Computed values

DFT (r2SCAN) gives Pd2AuAl2 (space group P4/mbm) a mean ε2 over 800–2500 nm (interband only, no Drude term) of 25. DFT (r2SCAN) gives W3B2 (space group P4/mbm, No. 127) a mean ε2 over 800–2500 nm (interband only, no Drude term) of 59. DFT (r2SCAN) gives SrY2Ge2 (space group P4/mbm, No. 127) a mean ε2 over 800–2500 nm (interband only, no Drude term) of 17. DFT (r2SCAN) gives α-pentatantalum trisilicide (space group I4/mcm, No. 140) a mean ε2 over 800–2500 nm (interband only, no Drude term) of 41. DFT (r2SCAN) predicts that Zr2Ir5Ga (space group Pbam, No. 55) has a mean ε2 over 800–2500 nm (interband only, no Drude term) of 35. DFT (r2SCAN) predicts that LaTa2Ru3 (space group P4/mmm, No. 123) has a mean ε2 over 800–2500 nm (interband only, no Drude term) of 28. DFT (r2SCAN) gives La3Pd7Au2 (space group R-3m, No. 166) a mean ε2 over 800–2500 nm (interband only, no Drude term) of 40. DFT (r2SCAN) gives ScZrCSe (space group P-6m2, No. 187) a mean ε2 over 800–2500 nm (interband only, no Drude term) of 4.9. DFT (r2SCAN) gives SrFe2Ga9 (space group P6/mmm) a mean ε2 over 800–2500 nm (interband only, no Drude term) of 28. r2SCAN+U predicts that SrCoO3 (space group R-3m) has a mean ε2 over 800–2500 nm (interband only, no Drude term) of 14. DFT (r2SCAN) predicts that Mg3Pt12Ga (space group P4/mmm, No. 123) has a mean ε2 over 800–2500 nm (interband only, no Drude term) of 42. DFT (r2SCAN) predicts that BaLaMg2Ru (space group P4/mmm, No. 123) has a mean ε2 over 800–2500 nm (interband only, no Drude term) of 19. DFT (r2SCAN) gives MnCo3 (space group Immm) a mean ε2 over 800–2500 nm (interband only, no Drude term) of 24. DFT (r2SCAN) gives NbCoP2 (space group Pnma) a mean ε2 over 800–2500 nm (interband only, no Drude term) of 28. DFT (r2SCAN) gives Ta2Co3Rh3 (space group Pmmm, No. 47) a mean ε2 over 800–2500 nm (interband only, no Drude term) of 24. DFT (r2SCAN) gives Ta2NbP (space group Cmcm) a mean ε2 over 800–2500 nm (interband only, no Drude term) of 47. r2SCAN+rVV10 predicts that Ta2MoS6 (space group C2/m, No. 12) has a mean ε2 over 800–2500 nm (interband only, no Drude term) of 6.6. DFT (r2SCAN) gives Ba2Pd6SnP (space group R-3m, No. 166) a mean ε2 over 800–2500 nm (interband only, no Drude term) of 24. DFT (r2SCAN) predicts that ScMg3Rh3 (space group Cmmm) has a mean ε2 over 800–2500 nm (interband only, no Drude term) of 22. DFT (r2SCAN) predicts that Nb2Mo4Si5 (space group Ibam, No. 72) has a mean ε2 over 800–2500 nm (interband only, no Drude term) of 44. DFT (r2SCAN) predicts that CaCu2AgAs2 (space group P-3m1) has a mean ε2 over 800–2500 nm (interband only, no Drude term) of 16. DFT (r2SCAN) predicts that Y4GeSe3 (space group Cmmm, No. 65) has a mean ε2 over 800–2500 nm (interband only, no Drude term) of 4.3. DFT (r2SCAN) predicts that Y2Au4In3 (space group P-3m1, No. 164) has a mean ε2 over 800–2500 nm (interband only, no Drude term) of 64. DFT (r2SCAN) predicts that Sr2CaAg3 (space group P-3m1, No. 164) has a mean ε2 over 800–2500 nm (interband only, no Drude term) of 4.3.